{"compound": "second transition state in the aqueous cleavage of the Si-C bond of SiF3-CH3 (a cluster model of a low-k organosilicate) by F⁻", "system": "1 further explicit water, etchant at 1 mol/L, associative path; at this point: Si-O forms", "method": "B3LYP-D4/C-PCM", "imaginary frequency magnitude [cm^-1]": 40}
{"compound": "OH-terminated Si(111) (one OH per surface Si atom)", "system": "band of the symmetric Si-O stretch of O bonded to two Si (mixed with the symmetric Si-C stretch of CH3 bonded to Si; one mode per cell) at the reacting site after the step O-H* + SiMe3(NMe2) → O-SiMe3* + HNMe2, 1.2 nm² per periodic cell", "method": "GGA-PBEsol", "remark": "not checked against measurements; an idealized termination; the product may have lower forms; rough, from few k-points", "in-plane IR intensity per cell (x + y) [km/mol]": 1.0}
{"compound": "amorphous GaZnO_x (Ga/Zn = 1/2)", "system": "O atom (bonded to 1 Ga and 2 Zn; 3.39 Å from the defect) at interstitial H (charge -1; as H on metal; nearest metals Zn at 1.7 Å, Zn at 1.8 Å, Zn at 1.9 Å, Zn at 2.6 Å and Zn at 3.3 Å)", "method": "r²SCAN", "remark": "such values missed their lab check; a learned potential made the glass; usually not the lowest form at this charge", "¹⁷O quadrupolar coupling constant C_Q [MHz]": 4.00, "asymmetry η_Q of the quadrupole coupling tensor": 0.63}
{"compound": "wurtzite AlN", "space_group": "P63mc", "system": "Pd on Al's site, charge +1, spin 1, about C3v symmetry, nucleus: N with 3 Al at 1.93 to 1.94 Å and 1 Pd at 2.00 Å, 2.0 Å from the atom with the most spin", "method": "r²SCAN on HSE06 geometries", "¹⁴N nuclear quadrupole coupling constant [MHz]": 4.77, "Voronoi spin population of the atom [electrons]": 0.011}
{"compound": "aqueous conversion of [Zr(C5HF6O2)(OH)3(H2O)] (octahedral, singlet, ligand bound by 2 carbonyl O) to [Zr(C5HF6O2)(OH)3(H2O)2] (capped trigonal prismatic, singlet, ligand bound by 2 carbonyl O)", "system": "balanced by liquid water; ligand, in any protonation state: hexafluoroacetylacetonate", "method": "ωB97M-V/SMD//B3LYP-D4 with 12 explicit outer waters and a learned potential's vibrations", "remark": "not checked against measurements; unsure by about 10 kJ/mol", "ΔG⦵ at 25 °C [kJ/mol]": 6.0}
{"compound": "gaseous ScCl2(SMe)", "system": "name: dichloro(methanethiolato)scandium", "method": "binary-encounter-Bethe (BEB) theory on G0W0 levels//ωB97X-D3(BJ)", "remark": "not checked against measurements", "total cross section for ionization by electron impact at 10 eV [Å²]": 0.0544, "total cross section for ionization by electron impact at 12 eV [Å²]": 0.686, "total cross section for ionization by electron impact at 15 eV [Å²]": 3.29, "total cross section for ionization by electron impact at 20 eV [Å²]": 7.61, "total cross section for ionization by electron impact at 30 eV [Å²]": 13.1, "total cross section for ionization by electron impact at 50 eV [Å²]": 17.0}
{"compound": "reaction RhCp(CO)2* → Rh(CO)2* + (Cp)* on Rh(211) precovered with 1.7 (Cp) per nm²", "system": "slab cell with a surface area of 1.78 nm²", "method": "r²SCAN+rVV10//rev-vdW-DF2", "remark": "the same calculation in rev-vdW-DF2 missed its lab check on clean surfaces' barriers; the layer rearranges into a higher form than its reference, and a lower one may exist; the search may have missed a lower arrangement of the layer; the slab's lower magnetic state isn't used; the clean surface's value is doubtful", "transition-state energy relative to that on the clean surface, both referenced to the gas phase [eV]": 0.71}
{"compound": "interstitially incorporated Ru in amorphous SnO2", "system": "q = 0, average of the lowest-energy sites of the cells", "method": "PBEsol on r²SCAN geometries", "remark": "not checked against measurements; a learned potential made the glass; charge or spin leaves the guest in some cells", "solution energy relative to bulk Ru [eV]": -0.26, "solution energy referenced to the isolated Ru atom [eV]": -8.03}
{"compound": "Ta3N5", "space_group": "Cmcm", "system": "Pb on Ta's site, on the 8f site with 6 N neighbours at a mean 2.09 Å", "method": "DD-RSH-CAM", "remark": "a charge may not be stable; this method missed its lab check", "lower limit of the stable charge states [e]": -3}
{"compound": "CSi", "space_group": "P6_3mc", "system": "C primary knock-on atom (PKA), 4H, [-1 0.52 0.48 0.73] PKA from one of the symmetry-inequivalent sites, CN = 4 (Si), 192-atom box, 0 K, E_PKA = 27.1 eV, 45° off a NN direction, impact parameter b = 0.9 Å for Si at 4.3 Å downrange, single run", "method": "r²SCAN molecular dynamics", "distance between the recoiling atom and its original site 23.77 fs into the recoil [Å]": 3.17, "distance between the recoiling atom and its original site 35.57 fs into the recoil [Å]": 3.76, "distance between the recoiling atom and its original site 53.82 fs into the recoil [Å]": 4.31, "distance between the recoiling atom and its original site 81.29 fs into the recoil [Å]": 4.20, "distance between the recoiling atom and its original site 121.29 fs into the recoil [Å]": 4.23, "distance between the recoiling atom and its original site 182.94 fs into the recoil [Å]": 4.16}
{"compound": "monoclinic HfO2", "space_group": "P21/c", "system": "Lu on Hf's site next to Nb on Hf's site, charge -1, spin 1/2, about C1 symmetry, nucleus: Lu with 7 O at 2.15 to 2.34 Å, part of the defect, 3.29 Å from the atom with the most spin", "method": "HSE", "remark": "the isotropic part lacks core polarization", "smallest-magnitude principal ¹⁷⁵Lu hyperfine value [MHz]": 14.7, "principal ¹⁷⁵Lu hyperfine value (middle in size) [MHz]": 15.3, "principal ¹⁷⁵Lu hyperfine value (largest in size) [MHz]": 17.3}
{"compound": "chd adsorbed on Ir(111) precovered with 6.8 Cl per nm²", "system": "1.03 nm² cell, chd: 1,3-cyclohexadiene", "method": "optB88-vdW//rev-vdW-DF2", "remark": "the same calculation in rev-vdW-DF2 missed its lab check on clean surfaces", "chemisorption or physisorption energy (negative if bound) [eV]": -1.27, "change in E_ads with respect to the pristine surface (positive = less strongly bound) [eV]": 1.11}
{"compound": "CH2CHNCCH2 adsorbed on the Co/Si-terminated CoSi2(110) surface", "method": "detailed balance with unit sticking on r²SCAN+rVV10//rev-vdW-DF2", "remark": "the same calculation in rev-vdW-DF2 missed its lab check on binding energies; the surface itself rearranges", "log10 of the desorption rate constant in s⁻¹ at 200 °C": -15.2, "log10 of the desorption rate constant in s⁻¹ at 300 °C": -8.9, "log10 of the desorption rate constant in s⁻¹ at 400 °C": -4.6}
{"compound": "first transition state in the aqueous cleavage of the Ge-Ge bond of Ge(OH)2F-GeH3 (a cluster model of germanium) by HF", "system": "3 further explicit waters, etchant at 1 mol/L, associative path; at this point: Ge-F forms and 2 H transfers", "method": "B3LYP-D4/C-PCM", "Ge-Ge bond distance (bond to the leaving group) [Å]": 2.429, "imaginary frequency magnitude [cm^-1]": 120, "forming Ge–F bond distance [Å]": 2.212, "angle of the bond being formed to the leaving-group bond [deg]": 83}
{"compound": "Zr(NEtMe)4 adsorbed on hydroxylated β-Ga2O3(010), with 5.8 terminal OH and 5.8 bridging OH per nm²", "system": "coverage 0.49 per nm², intact", "method": "r²SCAN+rVV10", "remark": "at best metastable, as a reacted form is lower in r2SCAN+rVV10", "shortest adsorbate–surface Zr–O distance [Å]": 2.45, "smallest H-acceptor separation among surface-donated O-H···N hydrogen bonds [Å]": 1.78, "largest adsorption-induced change in Zr-N bond length [Å]": 0.072, "largest adsorption-induced change in C-N bond length [Å]": 0.019}
{"compound": "AuAl", "space_group": "P21/m", "system": "interstitial Cl, having pushed one Au off its site, cell with β = 92°", "method": "r²SCAN", "remark": "may depend on the cell's size", "displacement of the Cl atom from the nearest ideal Au lattice site [Å]": 0.96}
{"compound": "amorphous InZnO_x (In/Zn = 1/2)", "system": "Zn atom (bonded to 4 O; 3.58 Å from the defect) at an O vacancy holding one H (charge +1; as H on metal; the missing O was bonded to 2 In and 2 Zn; nearest metals Zn at 1.9 Å, In at 2.3 Å, Zn at 2.6 Å, In at 2.7 Å and Zn at 3.1 Å)", "method": "r²SCAN", "remark": "not checked against measurements; a learned potential made the glass; without the cell's charged background, about 0.2 eV higher per unit of positive charge; with the core hole its sign may differ", "Zn 1s XPS binding energy shift (initial-state approximation) referenced to the mean of all Zn sites in the defect-free film [eV]": 0.09, "initial-state Zn 1s core-level binding energy shift relative to the same atom in the defect-free structure [eV]": 0.11}
{"compound": "rhombohedral AlLaO3", "system": "Nb(Al) center", "method": "DD-RSH-CAM", "emission FWHM at 300 K for hole capture in charge state +1 [eV]": 0.75}
{"compound": "acid hydrolysis of the Si–C bond in the low-k organosilicate cluster model Si(CH3)(OH)2-CH3 by aqueous H3O⁺", "system": "3 extra explicit H2O, [etchant] = 1 M, dissociative mechanism", "method": "LC-ωPBE-D3(BJ)/SMD//B3LYP-D4", "remark": "this method missed its lab check; no saddle was found, so a constrained structure stands in for it; probably too high, as the hydronium must stay beside the bond", "ΔG of TS2 vs. separated reactants (Si–O formation, 25 °C) [kJ/mol]": 124.7}
{"compound": "SiH2Cl/Si-terminated NiSi2(111) with an Cl precoverage of 9.5 nm⁻²", "system": "slab cell with a surface area of 1.15 nm²", "method": "optB88-vdW//rev-vdW-DF2", "remark": "the same calculation in rev-vdW-DF2 missed its lab check on clean surfaces; the surface itself rearranges; the layer rearranges into a higher form than its reference, and a lower one may exist", "formation energy relative to SiH4(g), HCl(g) and H2(g) [eV]": -0.32, "change in E_ads with respect to the pristine surface (positive = less strongly bound) [eV]": 1.27}
{"compound": "amorphous InGaO_x (In/Ga = 1/2)", "system": "O atom (bonded to 1 In and 2 Ga; 3.35 Å from the defect) at interstitial H (charge -1; as H on metal; nearest metals Ga at 1.6 Å, Ga at 2.0 Å, Ga at 2.9 Å, Ga at 3.0 Å and In at 3.1 Å)", "method": "HSE06 on r²SCAN geometries", "remark": "such values missed their lab check; a learned potential made the glass; usually not the lowest form at this charge", "¹⁷O quadrupolar coupling constant C_Q [MHz]": 5.56}
{"compound": "amorphous GaZnO_x (Ga/Zn = 1/1)", "system": "Ga atom (bonded to 4 O; 3.90 Å from the defect) at interstitial H (charge -1; as a hydroxyl; nearest metals Zn at 2.2 Å, Zn at 2.3 Å, Ga at 2.4 Å, Ga at 2.5 Å and Zn at 2.6 Å)", "method": "r²SCAN", "remark": "not checked against measurements; a learned potential made the glass; metals trap two of the electrons; includes a lasting rearrangement of the glass; without the cell's charged background, about 0.2 eV higher per unit of positive charge; with the core hole its sign may differ", "Ga 1s XPS binding energy shift (initial-state approximation) referenced to the mean of all Ga sites in the defect-free film [eV]": 0.28, "initial-state Ga 1s core-level binding energy shift relative to the same atom in the defect-free structure [eV]": -0.01}
{"compound": "A-La2O3", "system": "(N(O)–Ge(La)) defect complex, charge +3, spin 1/2, on the O site with 4 La at a mean 2.39 Å, about C1 symmetry, nucleus: O with 5 La at 2.42 to 2.99 Å, 3.08 Å from the atom with the most spin", "method": "HSE", "local p-channel spin population (PAW-sphere projection) [electrons]": 0.023}
{"compound": "amorphous InGaO_x (In/Ga = 2/1)", "system": "O atom (bonded to 1 In and 2 Ga at 1.85 to 2.17 Å), quenched, defect-free, sample ID 6", "method": "r²SCAN", "remark": "such values missed their lab check; a learned potential made the glass", "¹⁷O quadrupolar coupling constant C_Q [MHz]": 5.83, "asymmetry η_Q of the quadrupole coupling tensor": 0.52}
{"compound": "Si vacancy near the interface of SiO2 on Si(001) under 1.5% biaxial tension", "system": "Si side of interface 1, 2.1 Å in, site bound to 4 Si", "method": "HSE", "remark": "one site in one model; the defect moves or rebonds away from this site; includes a wider rearrangement of the stack; its rebonding leaves an atom further out short of a bond; this method missed its lab check", "ε(0/-1) − E_VBM, a-SiO2 [eV]": 4.14, "trap depth below the conduction band of amorphous SiO2, 0/-1 transition [eV]": 3.33}
{"compound": "a single Au adatom on Al(111) under 1.5% of biaxial compression", "method": "transition-state theory on PBEsol with r²SCAN+rVV10's prefactor", "remark": "not checked against measurements", "hopping rate per path in the easiest direction at 25 °C [s⁻¹]": 3.4e+10}
{"compound": "one boron atom introduced into the amorphous TiN structure", "system": "mean over sampled cells, zero-point vibrations neglected", "method": "RPBE on rescaled r²SCAN geometries", "remark": "not checked against measurements; the glass itself settled at a site, which makes this unsure; a most stable site has a host atom moved to another place, and a lower one may have been missed; a learned potential made the glass", "heat of solution per atom at the most favorable site, relative to α-rhombohedral B [eV]": -0.10}
{"compound": "the gas-phase protolysis Sc(Me-amd)3 + N2H4 → Sc(Me-amd)2(NH2NH) + HMe-amd", "system": "HMe-amd: N,N'-dimethylacetamidine, Me-amd: N,N'-dimethylacetamidinate", "method": "ωB97X-D3(BJ)", "new Sc–N bond length in the first product [Å]": 2.00, "Sc–N Mayer bond order in the first product (new bond)": 1.03, "charge on Sc in the first product from Hirshfeld population analysis [e]": 0.52, "r_H–N (new bond in product 2) [Å]": 1.00, "Mayer bond order of the new H-N bond in the second product": 0.97}
{"compound": "O vacancy with added 2 H near the interface of SiO2 on Si0.75Ge0.25(001) strained to Si", "system": "at a depth of 0.3 Å in the Si0.75Ge0.25 from interface 1", "method": "HSE", "remark": "one site in one model; not checked against measurements", "passivation reaction energy relative to H2 molecules, with the Fermi level at Si0.75Ge0.25 midgap (negative if exothermic) [eV]": -0.42}
{"compound": "unmodified cobalt (0001)", "system": "ordered monolayer of the alkyne C12H5F17 (R-C≡CH → RCC* + ½ H2, R = 1H,1H,2H,2H-perfluorodecyl), molecular coverage 3.81 nm⁻², 2 per periodic cell", "method": "BEEF-vdW on rev-vdW-DF2 geometries", "remark": "not checked against measurements", "energy change per molecule on reaction of the gas with the uncoated surface (negative if energy is released) [eV]": -2.16, "WF of the uncoated surface [eV]": 5.14}
{"compound": "IrCl(CO)3 + N2O → IrOCl(CO)3 + N2 (O transfer, gas phase)", "method": "transition-state theory with Eckart tunneling on PW6B95-D3(BJ)//ωB97X-D3(BJ)", "remark": "the same calculation in ωB97M-V missed its lab check on rates; part of the path wasn't followed, so the barrier may be higher; a far lower saddle may exist", "log10 rate constant (cm3 molecule-1 s-1, 100 °C, high-P limit)": -40.9, "log10 rate constant (cm3 molecule-1 s-1, 200 °C, high-P limit)": -35.0, "log10 rate constant (cm3 molecule-1 s-1, 300 °C, high-P limit)": -31.1, "log10 rate constant (cm3 molecule-1 s-1, 400 °C, high-P limit)": -28.3}
{"compound": "zinc-blende SiGe", "space_group": "F-43m", "system": "Ni on Si's site, an ordered alloy, charge -2, spin 1, about C3v symmetry, nucleus: Si with 4 Ge at 2.40 Å, 7.84 Å from the atom with the most spin, mean of 6 alike", "method": "HSE", "remark": "the isotropic part lacks core polarization", "eigenvalue of A(²⁹Si) closest to zero [MHz]": -3.13, "²⁹Si A-tensor principal component of second-largest magnitude [MHz]": -3.20, "²⁹Si HF tensor principal value A_ii (largest in magnitude) [MHz]": -4.77}